{"compound": "a-InGaZnO₄ obtained at a quenching rate of 3 K ps⁻¹", "system": "O atom (bonded to 1 In, 1 Ga and 1 Zn at 1.82 to 2.16 Å), defect-free, melt-quenched sample 3", "method": "r²SCAN with semicore states", "remark": "such values missed their lab check; a learned potential made the glass", "C_Q(¹⁷O) [MHz]": -5.00}